DFT results

(100) Co3 Mn4 Rh1 surface (#139), 4.0-Å-thick slab; HSE06; net magnetic moment μ: 3.03 μB/atom
Hf4 Sc1 Zn5 (#123), substitutional titanium impurity at the scandium site, 1 out of 4; r²SCAN; lattice parameter a: 3.267 angstrom; c lattice constant: 16.51 angstrom; mean distance between the dopant and its 8 nearest neighbours: 2.796 angstrom; ΔV_atom/V_atom: -0.818 %
FeCo2Pt5Ni2 (P4/mmm), (110) surface, 3.8 Å film; r²SCAN; net magnetic moment μ: 1.20 μB/atom
Li1 Rh1 S2 (#164); SOGGA; elastic stiffness coefficient c44: 35.62 GPa; Poisson's ratio ν_H in the Hill approximation: 0.268; isotropic aggregate V_P: 5.298 km/s; aggregate shear-wave velocity V_S: 2.985 km/s; θ_D from the mean sound velocity: 400.2 K